Simulation summary

Crystal & Space group & System & Theory & Bader charge of the Ta atom in charge state +5 [e] & Bader charge of the Ta atom in charge state +3 [e] & Bader charge of the Ta atom in charge state +2 [e] & Bader charge of the Ta atom in charge state +1 [e] & Bader charge of the Ta atom in charge state -1 [e] \\
\hline
cubic ordered ZnSe0.25S0.75 & P-43m & tantalum interstitial, ordered alloy & DFT-r2SCAN & 2.02 & 1.60 & 1.31 & 1.25 & 1.28 \\